{"compound": "ordered Cs1.5Rb0.5TlCl5", "space_group": "Pmm2, orthorhombic", "method": "PET-MAD-S 1.6 (machine-learned potential)", "volume [A^3/atom]": 36}
{"compound": "MgPSe3", "system": "2D sheet", "method": "r2SCAN meta-GGA", "formation energy per atom [eV/atom]": -0.7}
{"compound": "Zr2Ni2GeSb(110)", "space_group": "I-42d, tetragonal", "system": "film thickness 4.2 Å", "method": "r2SCAN meta-GGA", "D(E) averaged from about 0.2 eV below to about 0.2 eV above E_F [states/eV per atom]": 1.018}
{"compound": "ErSF(100)", "space_group": "P4/nmm, tetragonal", "system": "film thickness 3.7 Å", "method": "MACE-MPA-0 (machine-learned potential)", "remark": "not the ground state", "surface energy σ [J m-2]": 0.4}
{"compound": "TiAl3-type TaPd3", "method": "r2SCAN meta-GGA", "D(E) averaged from about 0.4 eV below to about 0.4 eV above E_F [states/eV per atom]": 0.366}
{"compound": "Pd3AuSn6", "space_group": "R-3m", "system": "(11-20) surface, 8.8 Å film", "method": "r2SCAN meta-GGA", "E_vac − E_F [eV]": 4.5}
{"compound": "TiNbGa6", "space_group": "P4/mmm, tetragonal", "system": "neutral Ti_Ga defect (next to 8 Ga and 4 Ti), supercell size: 32 atoms, reference: pure elements", "method": "DFT (PBEsol)", "E_f [eV]": 0.4}
{"compound": "Hf5In3", "space_group": "P4/mmm", "method": "MACE-MPA-0 (machine-learned potential)", "bulk modulus B [GPa]": 95}
{"compound": "K2MgZrSe2S2", "space_group": "P2/m", "method": "DFT-LDA", "remark": "doubtful: it includes the strain energy of another functional's geometry", "formation energy per atom [eV/atom]": -1.5}
{"compound": "Zr6AlAs2(10-10)", "space_group": "P-62m, hexagonal", "system": "film thickness 12.7 Å", "method": "HISS", "calculated electronic band gap [eV]": 0.0}
{"compound": "YAl2InN4", "space_group": "C2/m", "method": "DFT (PBEsol)", "bulk modulus B [GPa]": 203}
{"compound": "Zn6S5Se", "space_group": "Pm, monoclinic", "system": "neutral V_S defect (site 5 of 5), 24-atom supercell", "method": "r2SCAN meta-GGA", "mean outward displacement of first-shell atoms from the defect site [Å]": -0.187, "maximum host-atom displacement [Å]": 0.627}
{"compound": "CaMnAsH", "space_group": "P4/nmm", "system": "(100) surface, 3.8 Å film", "method": "DFT (PBEsol)", "film thickness t from the outermost nuclear positions [Å]": 2.351, "separation of the closest pair of atoms [Å]": 2.201}
{"compound": "Rh2Pt3", "space_group": "I4/mmm, tetragonal", "method": "r2SCAN+SOC", "calculated electronic band gap [eV]": 0.0}
{"compound": "Hf2Ru6C", "space_group": "Fm-3m", "method": "TPSS", "D(E) averaged from about 0.4 eV below to about 0.4 eV above E_F [states/eV per atom]": 0.981}
{"compound": "Sr2ZnAsBi", "space_group": "P-1, triclinic", "system": "Lu_Sr defect (3-fold site), 1 in every 12 substituted", "method": "HSE06 hybrid DFT", "calculated width of the largest electronic gap close to E_F [eV]": 0.398, "calculated energy gap between occupied and unoccupied states [eV]": 0.000}